Computed values

ZnMnO3 in R-3, (0001) surface
functional: r2SCAN+rVV10
semilocal electron affinity χ = E$_{vac}$ − E$_{C}$: 4.06 eV
semilocal IP: 6.15 eV

ZnGa$_{2}$O$_{4}$ spinel (100) surface
functional: r2SCAN+rVV10
semilocal electron affinity χ = E$_{vac}$ − E$_{C}$: 3.60 eV
semilocal IP: 6.84 eV